HSE run on In4Ga3AlP8 (space group Cm, No. 8), neutral gallium vacancy (VGa) (site 1 of 2), 32-atom cell (remark: doubtful: the moment doesn't fit the electron count, so bands are partly filled on this k-mesh) finished: calculated largest energy gap near the Fermi level = 0.879 eV, calculated ε(lowest unoccupied) − ε(highest occupied) = 0.000 eV, total magnetic moment per cell = 1.5 μB, highest spin magnetic moment among all atomic sites = 0.442 μB
r²SCAN run on Ba3Zr2O7 (space group I4/mmm, No. 139) (remark: doubtful) finished: directionally averaged hole effective mass (harmonic mean) = 1.485 m₀
GGA-PBEsol run on ordered PtS1.5Se0.5, phosphorus on the sulfur site (PS) (site 3 of 3) in a sheet, 1 in 18 (remark: doubtful) finished: work function = 5.73 eV
GGA-PBEsol run on InGa2AlAs4 (space group C2/m), neutral As-on-Ga antisite, 32-atom cell, from the pure elements finished: formation energy = 0.38 eV
r²SCAN run on Nb8Fe (space group Fmmm, No. 69), (010) face, 14.5 Å film finished: calculated bandgap = 0.00 eV
r²SCAN run on SrCuGaN (space group P4/nmm, No. 129), (100) face, 3.7 Å film finished: calculated bandgap = 0.00 eV
r²SCAN run on Cd6SSe2Te3 (space group Cm, No. 8), gallium on the cadmium site (GaCd) (site 5 of 6), 1 in 18 finished: unit-cell parameter a = 16.47 Å, unit-cell parameter b = 4.466 Å, c lattice constant = 10.58 Å, avg. dopant–NN distance (4 neighbors) = 2.555 Å, change in average atomic volume = -0.213 %
LDA run on Pt6Pd5Ga (space group Immm, No. 71), (001) face, 5.8 Å film (remark: doubtful: it includes the strain energy of another functional's geometry) finished: E_surf = 2.43 J m-2
HSE run on Pd4Ag3Ga (space group I4/mmm), (100) surface, 8.3 Å film (remark: doubtful: it includes the strain energy of another functional's geometry) finished: E_surf = 1.07 J m-2
HSE run on NiCu (space group I41/amd) finished: average DOS within approximately ±0.2 eV of the Fermi level = 0.358 states/eV per atom, ⟨v_F⟩ = 3.754 10⁵ m/s
SevenNet-0 (machine-learned potential) run on Y5TiN6 (space group C2/m, No. 12), phosphorus on the nitrogen site (PN) (site 1 of 2), 1 in 18 finished: ΔE_sub = 1.96 eV
r²SCAN run on BaAg2Sb2 (space group P4/nmm, No. 129), (110) face, 4.8 Å film finished: mean nearest-neighbor separation = 2.898 Å, film thickness (nucleus to nucleus) = 3.090 Å, min. internuclear distance = 2.740 Å